{"formula": "B3 H8 Rb1", "sg": "Cmcm", "xc": "r²SCAN", "hole effective mass along the c axis [m_0]": 1.7, "effective mass of holes in the a direction [m_0]": 2.0, "effective hole mass parallel to b [m_0]": 9.7}
{"formula": "C18H14F2N2Si", "sg": "P-1", "xc": "r2SCAN+rVV10 shifted to the HSE06 gap", "refractive index n (λ → ∞)": 1.87, "optical permittivity ε_opt": 3.49, "n at 589 nm": 2.00, "birefringence Δn at long wavelengths": 0.506, "Δn at 589 nm": 0.726, "photon energy at which the direct absorption coefficient reaches 1 μm⁻¹ [eV]": 3.01}
{"formula": "F14 Mg3 Sr4", "sg": "P-62m", "xc": "r²SCAN", "elastic stiffness constant C11 [GPa]": 122, "elastic stiffness constant C12 [GPa]": 51.5, "elastic stiffness constant C13 [GPa]": 60.2, "elastic stiffness constant C33 [GPa]": 128, "elastic stiffness constant C44 [GPa]": 42.5}
{"formula": "B10 Er3 Ni19", "sg": "C2/m", "xc": "r²SCAN", "Er 5d contribution to N(EF) in states per eV per Er atom": 0.30, "Ni 3d contribution to N(EF) in states per eV per Ni atom": 0.60, "B 2p contribution to N(EF) in states per eV per B atom": 0.28}
{"formula": "Ca2 Fe1 Np1 O6", "sg": "P-1", "xc": "r2SCAN+U shifted to the HSE06 gap", "calculated absorption edge offset above Eg [eV]": 0.55, "photon energy at which the direct absorption coefficient reaches 10 μm⁻¹ [eV]": 3.29, "α_direct at λ = 589 nm [per μm]": 0.00, "ideal solar cell efficiency for a 0.5 μm thick absorber with direct absorption only [%]": 11.4}
{"formula": "In1 O6 Ta1 V1", "sg": "C2/c", "xc": "HSE06", "calculated VBM–CBM gap [eV]": 2.61}
{"formula": "Mo3 Nb4 Re1", "sg": "Pmmm", "xc": "r²SCAN", "formation energy from the elements [eV/atom]": -0.20}
{"formula": "Al5 Mo1", "sg": "P321", "xc": "r²SCAN", "elastic stiffness constant C11 [GPa]": 247, "elastic stiffness constant C12 [GPa]": 61.0, "elastic stiffness constant C13 [GPa]": 71.7, "elastic stiffness constant C33 [GPa]": 297, "elastic stiffness constant C44 [GPa]": 110, "elastic stiffness constant C14 [GPa]": -3.9}